{"formula": "MgO6RhSr2", "sg": "#87", "case": "element: Rh", "xc": "PBEsol+U+V", "average U value from linear response theory [eV]": 5.91, "mean linear-response V (metal–ligand) [eV]": 1.51, "d-orbital contribution to the valence band maximum from PBEsol+U+V [%]": 0.00}
{"formula": "alpha-MnO2", "case": "element: Mn", "xc": "PBEsol+U+V", "average U value from linear response theory [eV]": 7.70, "mean linear-response V (metal–ligand) [eV]": 1.36, "d-orbital contribution to the valence band maximum from PBEsol+U+V [%]": 6}